Calculated properties

Within r²SCAN+rVV10, a film of Pm-3m ThRh3(100) on P41212 Ti5Si4(001) is found to have an ideal work of separation (W_sep) of 5.33 J/m², a shortest nearest-neighbour distance across the interface of 2.33 angstrom and a work function difference (ThRh3 minus Ti5Si4) of 1.21 eV.
a film of Fd-3m ZnRh2O4(100) on Fd-3m Si(100) was studied in r²SCAN+rVV10, where its ideal work of separation (W_sep) equals 3.85 J/m², its shortest nearest-neighbour distance across the interface equals 1.64 angstrom and its interface dipole potential equals -0.08 eV.
In(101) on CoSi2(110) (fluorite structure) was studied in r²SCAN+rVV10, where its separation work equals 1.79 J/m², its work of adhesion (limited to the metal's work of cohesion) equals 1.03 J/m², its contact angle equals 0 degrees and its interface spacing equals 2.23 angstrom.
Within r²SCAN+rVV10, Ru(0001)/B-terminated CuAl2-type W2B(001) (remark: this method failed its lab check) is found to have a separation work of 5.01 J/m², a work of adhesion (limited to the metal's work of cohesion) of 5.01 J/m² and a contact angle of 57 degrees.
Within r²SCAN+rVV10, a film of R-3m KErS2(0001) on Pmn21 Ag3AsS4(010) is found to have an ideal work of separation (W_sep) of 0.38 J/m², a shortest nearest-neighbour distance across the interface of 3.30 angstrom and an interface dipole potential of -3.24 eV.
a film of F-43m SiGe(110) on I41/amd HfSiO4(101) was studied in r²SCAN+rVV10, where its ideal work of separation (W_sep) equals 0.77 J/m², its shortest nearest-neighbour distance across the interface equals 1.76 angstrom and its interface dipole potential equals 0.93 eV.
Within r²SCAN+rVV10, a film of Pnma ScAlO3(100) on P213 RuSi(100) is found to have an ideal work of separation (W_sep) of 1.27 J/m², a shortest nearest-neighbour distance across the interface of 1.75 angstrom and an interface dipole potential of -0.70 eV.
Cu(111)/ZrO2(−111) (baddeleyite type) was studied in r²SCAN+rVV10 (remark: this method failed a lab check: a work of adhesion's change between two substrates), where its separation work equals 0.97 J/m², its work of adhesion (limited to the metal's work of cohesion) equals 0.97 J/m² and its contact angle equals 119 degrees. As measured, Cu on ZrO2 has a work of adhesion of 0.65 J/m² (liquid metal).
Within r²SCAN+rVV10, a film of P6/mmm LaCu2(0001) on P63/mmc Zr2N2S(0001) (remark: this method failed a lab check: work of separation) is found to have an ideal work of separation (W_sep) of 1.58 J/m².
a film of F-43m AlAs(110) on I-42d CdSiAs2(110) was studied in r²SCAN+rVV10, where its ideal work of adhesion equals 1.67 J/m², its smallest atom-to-atom distance between the two slabs equals 2.40 angstrom and its interface dipole energy equals 0.04 eV.
P-3m1 Mg3Nb6O11(11-20) on P21/m HfSe3(001) was studied in r²SCAN+rVV10, where its ideal work of separation (W_sep) equals 1.27 J/m², its shortest nearest-neighbour distance across the interface equals 2.52 angstrom and its interface dipole potential equals -1.08 eV.
Within r²SCAN+rVV10, a film of P6/mmm LaZn5(11-21) on Pnma Nb2C(100) is found to have an ideal work of separation (W_sep) of 3.33 J/m², a shortest nearest-neighbour distance across the interface of 2.13 angstrom and a work function difference (LaZn5 minus Nb2C) of 0.40 eV.
Within r²SCAN+rVV10, K(110)/bixbyite-type Sc2O3(110) (remark: this method failed a lab check: a work of adhesion's change between two substrates) is found to have a separation work of 0.50 J/m², a work of adhesion (limited to the metal's work of cohesion) of 0.26 J/m² and a contact angle of 0 degrees.
Within r²SCAN+rVV10, RuAl(110)/C40-type TaSi2(0001) (remark: this method failed its lab check) is found to have a separation work of 4.83 J/m², a work of adhesion (limited to the metal's work of cohesion) of 4.83 J/m² and a contact angle of 38 degrees.
Ni(111)/TiSi2(001) (C49 type) was studied in r²SCAN+rVV10 (remark: this method failed its lab check), where its separation work equals 4.12 J/m², its work of adhesion (limited to the metal's work of cohesion) equals 4.12 J/m² and its contact angle equals 48 degrees.
a film of Pmn21 Cu2ZnSiS4(110) on P42/mnm NiF2(100) was studied in r²SCAN+rVV10, where its ideal work of separation (W_sep) equals 0.32 J/m², its shortest nearest-neighbour distance across the interface equals 2.72 angstrom and its interface dipole potential equals -0.72 eV.